Simulation summary

trigonal Zn₃Hg₃Se₅Te (space group P3m1) by Stillinger-Weber (force field) => elastic stiffness constant C44 18.27 GPa, Poisson's ratio νH in the Hill approximation 0.337, vL (polycrystal) 3.552 km/s, polycrystalline shear wave velocity 1.761 km/s, θD^el 198.5 K
rhombohedral Hg₃S₂Se (space group R3m) by Stillinger-Weber (force field) => bulk modulus B0 62 GPa
rhombohedral RuMoN₂ (space group R3̄m) by r2SCAN => electronic density of states near the Fermi level (within about 0.2 eV) 0.726 states/eV per atom, ⟨vF⟩ 4.496 10⁵ m/s
rhombohedral PdSnBi (space group R3̄m) by rVV10 => softest optical mode frequency at q = 0 (negative if unstable) 41.26 cm^-1
monoclinic Sr₂MoAgO₆ (space group C2/m), on the lattice of Ba2MoAgO6 by optB88-vdW => electronic density of states near the Fermi level (within about 0.2 eV) 0.572 states/eV per atom
Ge2SeTe (space group Cm), +3% biaxial strain in the (001) plane by HSE06 => computed minimum direct band gap 1.073 eV, energy relative to the unstrained structure 7.345 meV atom⁻¹, mean in-plane stress (negative in compression) 1.536 GPa
tetragonal Cu₂CoAl₄ (space group P4/mmm) by r2SCAN => electronic density of states near the Fermi level (within about 0.2 eV) 0.397 states/eV per atom, Voigt–Reuss–Hill shear modulus 75.05 GPa, modulus of elasticity (Hill average) 189.8 GPa, elastic stiffness constant C11 256.2 GPa, elastic stiffness constant C12 41.86 GPa, elastic stiffness constant C13 99.63 GPa
monoclinic ScBr₂I (space group C2/m), -2.4% biaxial strain in the (001) plane by HSE06+D3 => computed Eg 3.54 eV
orthorhombic MgHg₄SeTe₄ (space group Imm2), on the lattice of CdHg4SeTe4 by HSE06 => computed Eg 0.38 eV
rhombohedral Pb₄GeSe₃Te₂ (space group R3̄m), on the lattice of Pb4SnSe3Te2 by r2SCAN => conduction-band effective mass 0.18 m_e
Zr8In4Cd3Ga (space group I4/mmm), -1% uniaxial strain along [001] by r2SCAN => electronic density of states near the Fermi level (within about 0.4 eV) 0.685 states/eV per atom, energy relative to the unstrained structure 0.524 meV atom⁻¹, stress along the uniaxial loading direction (positive for tension) -0.805 GPa
orthorhombic tridymite (SiO2) (space group C2221), +1.8% shear strain between [001] and [100] by PBEsol => conduction-band effective mass 0.55 m_e [experiment: SiO2 (amorphous): electron mass 0.5 m_e (film, tunnelling effective mass, thermally grown thin oxide, Fowler-Nordheim tunnelling)]
hexagonal EuGaSi (space group P6₃/mmc) by PBEsol => net magnetic moment μ 2.31 μ_B/atom
tetragonal LiGaCl₄ (space group I4̄) by WC => volume 29.0 Å³ per atom
orthorhombic Hf₂SnSiO₈ (space group Imm2) by SevenNet-0+D3(BJ) (machine-learned potential) => Voigt–Reuss–Hill shear modulus 91.29 GPa, modulus of elasticity (Hill average) 239.5 GPa, Poisson's ratio νH in the Hill approximation 0.312, vL (polycrystal) 6.570 km/s, polycrystalline shear wave velocity 3.437 km/s, θD^el 509.9 K
rhombohedral Co₂AgSn₄ (space group R3̄m) by LAK => electronic density of states near the Fermi level (within about 0.2 eV) 0.494 states/eV per atom